Q: What does r2SCAN+rVV10 give for a surface O atom (bonded to N of the adsorbate; 1.9 Å above the adsorbate-free surface's top heavy atom) beside reacted NF3 (split into NO (with O from the slab, with no bond to the surface) and 3 × F (on Ir)) on Ir(111)-(2×2) with 0.25 ML of O in fcc sites (adsorption density 0.98 nm⁻²) (remark: other products may be lower)?
A: The surface–adsorbate O–N bond length is 1.10 Å.

Task: estimate the r2SCAN+rVV10 result for an O atom (in N2O; bonded to N, and to Si of the surface) of reacted N2O (turned into CH3N2O (with CH3 from the slab, on Si)) on (101) face of alpha-cristobalite (SiO<sub>2</sub>) bearing 4.9 silicon-bonded CH<sub>3</sub> groups per square nanometer (adsorption density 0.61 nm⁻²) (remark: other products may be lower).
Answer: O–N bond length 1.50 Å, bond length between adsorbate O and surface Si 1.66 Å and vertical offset Δz from the highest non-H atom of the pre-adsorption surface -0.7 Å

Q: What does RPBE at r2SCAN's lattice give for interstitial O (O<sub>i</sub>) in β-silicon nitride (charge state +1, C1 symmetry)?
A: The O–N bond length at the defect is 1.340 Å.